Calculated properties

A Si dangling bond (backed by three Si, a centre of the Pb family) with added OH near the interface of Si2N2O on (001)-oriented Si (0.9 Å from interface 1 on the Si side) was studied in HSE06 (remark: one site in one model; the site was built around H, so may be tight; a lower structure may be missing; its depth differs with its charge; not checked against measurements), where its ΔE_pass vs. O2 and H2 molecules, Fermi level at the Si midgap (exothermic < 0) equals -3.74 eV and its energy of passivation by H2O with elimination of 1/2 H2 (EF midway between the Si VBM and CBM, negative if exothermic) equals -1.12 eV. a Ga dangling bond (backed by three N) with added OH near the interface of HfO2 on GaN(0001) (0.7 Å into the GaN from interface 1, the Ga face, (0001), of GaN against HfO2) was studied in HISS (remark: one site in one model; the site was built around H, so may be tight; a lower structure may be missing; the passivant also bonds to other atoms; its depth differs with its charge; not checked against measurements), where its passivation ΔE referenced to molecular O2 and H2, midgap Fermi level of GaN, negative if exothermic equals -3.45 eV and its passivation ΔE (exothermic negative) for reaction with H2O giving off 1/2 H2, Fermi level at gap center of GaN equals -0.70 eV.